Simulation summary

Within a dielectric-dependent hybrid + spin-orbit coupling, AgSbO3/KNbO3 grown on SrTiO3(001) (remark: this method failed a lab check: barrier for electrons) is found to have a conduction band offset of KNbO3 with respect to AgSbO3 of 1.35 eV. AlAs/Ga0.125Al0.875As grown on GaAs(110) was studied in HSE06 + spin-orbit coupling, where its conduction band offset of Ga0.125Al0.875As with respect to AlAs equals 0.0683 eV, its valence band offset of AlAs with respect to Ga0.125Al0.875As equals -0.0766 eV, its theoretical band gap Eg of AlAs equals 1.97 eV and its theoretical band gap Eg of Ga0.125Al0.875As equals 1.96 eV.